Calculated properties

- (010)-oriented eta2-CuAl surface in C2/m: BEEF-vdW, on RPBE's structures adsorption energy of S by BEEF-vdW -1.95 eV